DFT results

| Crystal | Symmetry | Functional | Remark | Mixing energy relative to Rb5AgO2S and Tl5AgO2S in the P4/mmm structure [meV per atom] |
|---|---|---|---|---|
| Rb3Tl2AgO2S | P-4m2 | MS0 | doubtful: the cell and its end members may not have kept one structure | -13.08 |